| Crystal | Theory | Remark | Result |
|---|---|---|---|
| interface between crystalline Ti3TaN4 and HfSiO4, with 2 interfacial O atoms per nm² | r2SCAN meta-GGA | a learned potential made the glass | metal work function after separation from the dielectric 4.511 eV; unrelaxed work of separation 2.147 J/m² |
| P21/m MoTe2(001) on Pna21 MgGeN2(100) | r2SCAN+rVV10 | this method failed a lab check: work of separation | work of interfacial separation 0.48 J/m² |